First-principles data

Task: estimate the DD-PBE0 on HSE06 geometries result for the Mg_Ga-Zn_Ga complex in hexagonal gallium nitride (charge 0, spin 1, about Cs symmetry, nucleus: Ga with 4 N at 1.91 to 1.96 Å, 3.88 Å from the atom with the most spin, mean of 2 alike) (remark: probably depends on the cell's size; the isotropic part lacks core polarization).
Answer: ⁶⁹Ga isotropic hyperfine coupling -19.7 MHz and Ga-69 dipolar hyperfine constant A_dip (A∥ = A_iso + 2A_dip) 1.09 MHz